When the gas-phase reaction SiH2(CH3)2 → Si(CH3)2 + H2 is calculated with rev-vdW-DF2//PBE0-D3(BJ) (remark: the same calculation in ωB97M-V missed its lab check on main-group barriers), the single-step activation enthalpy at 298 K is 245.1 kJ mol⁻¹.